Crystal & System & Functional & Remark & Result \\
\hline
wurtzite GaN & aluminum incorporated on the gallium sublattice next to a nitrogen-site vacancy, spin magnetic moments of 0 and 1 μB in charge states +3 and +2, respectively & HISS & one charge is never the lowest (negative U); the pair isn't bound at some charges; such values missed their lab check & E$_{rel}$ (q = +3, from the q = +2 geometry) 1.01 eV; Huang–Rhys factor in charge state +3, starting from the geometry of charge state +2 40; 1D effective phonon energy ħΩ, charge +3, +3/+2 CCD 22 meV; E$_{rel}$ (q = +2, from the q = +3 geometry) 1.07 eV; Huang–Rhys factor in charge state +2, starting from the geometry of charge state +3 39; 1D effective phonon energy ħΩ, charge +2, +3/+2 CCD 25 meV \\
an N vacancy with added OH near the interface of Si3N4 on the polar faces of GaN & 1.2 Å into the amorphous Si3N4 from interface 1, the Ga face, (0001), of GaN against Si3N4 & r2SCAN & one site in one model; the passivant doesn't stay bonded at the defect; not checked against measurements & passivation reaction energy (exothermic negative), exchanging atoms with O$_2$ and H$_2$ gas molecules, Fermi level at mid-gap of GaN -6.01 eV; passivation energy ΔE$_{pass}$ with H$_2$O as precursor and 1/2 H$_2$ as by-product (negative = exothermic), E$_F$ at midgap of GaN -3.53 eV \\
Ruddlesden-Popper-type Ca$_4$Zr$_3$O$_{10}$ & (001)-oriented film under -2% biaxial strain, space group P21/c, axes of the ideal Ruddlesden-Popper cell with a ≤ b & PBEsol & the same calculation in r2SCAN+rVV10 missed its lab check; the Ruddlesden-Popper cell can't hold tilts that may lower it; r2SCAN+rVV10 missed a lab check of how strain shifts anatase's soft mode & frequency of the a-polarised soft phonon 122 1/cm; soft TO mode frequency for E ∥ b 122 1/cm; frequency of the soft mode polarized along c 72 1/cm; proportion of the ionic dielectric response along a arising from the soft phonon 0.15; ratio of the soft-mode dielectric strength to the ionic permittivity along b 0.15; soft-mode fraction of the ionic dielectric constant along c 0.49 \\
AlH3(N(CH3)3) adsorbed on Ru(0001) precovered with 2.5 acac per nm² & 1.59 nm² cell, acac: acetylacetonate & RPBE//rev-vdW-DF2 & the same calculation in rev-vdW-DF2 missed its lab check on clean surfaces; it may split as it lands; the clean surface's cell may differ in width & weakening of adsorption relative to the clean surface (positive if weaker) 1.43 eV \\
amorphous InGaZnO_x (In/Ga/Zn molar ratio 2/3/1) & O atom (bonded to 2 Ga and 2 Zn; 3.95 Å from the defect) at an O vacancy holding two H (charge +2; as one H on metal and a hydroxyl; the missing O was bonded to 2 In and 2 Ga; nearest metals Ga at 1.9 Å, Ga at 2.4 Å, In at 2.5 Å, In at 3.0 Å and In at 3.4 Å) & r2SCAN & such values missed their lab check; a learned potential made the glass & ¹⁷O NMR quadrupolar coupling parameter C_Q 3.81 MHz; electric-field-gradient (EFG) asymmetry η 0.71 \\
amorphous InGaZnO_x (In/Ga/Zn molar ratio 1/3/6) & Zn atom (bonded to 4 O; 3.53 Å from the defect) at an O vacancy (charge 0; the missing O was bonded to 1 Ga and 3 Zn; nearest metals Ga at 1.6 Å, Zn at 1.7 Å, Zn at 1.8 Å, Zn at 2.7 Å and Zn at 3.0 Å) & LAK on r2SCAN geometries & such values missed their lab check; a learned potential made the glass & ⁶⁷Zn NQCC (C_Q) 15.6 MHz \\
bare Ag(111) substrate & ordered monolayer of the phosphonic acid C2H7O3P (R-PO(OH)2 → RPO3H* + ½ H2, R = ethyl), 4.63 molecules/nm², 1 per cell & optB88-vdW on rev-vdW-DF2 geometries & this kind of calculation missed its lab check; such changes were mostly too negative; noisy by about 0.05 eV & coating-induced work function change -0.80 eV \\
non-crystalline Ga-Zn oxide of metal composition Ga:Zn = 5:1 & O atom (neighbours Ga at 1.86 Å (which has 4 O), Ga at 1.89 Å (4 O), Ga at 1.98 Å (4 O); 1.81 Å from the defect) at an O vacancy (charge +2; the missing O was bonded to 3 Ga; nearest metals Ga at 1.8 Å, Ga at 2.4 Å, Ga at 2.6 Å, Ga at 2.9 Å and Ga at 3.3 Å) & r2SCAN with half a core hole & such values missed their lab check; a learned potential made the glass; includes a lasting rearrangement of the glass & O K-edge XANES onset shift (same atom, with defect minus without) -0.22 eV; change in oxygen K-edge X-ray absorption centroid energy from that of the same atom without the defect -0.51 eV \\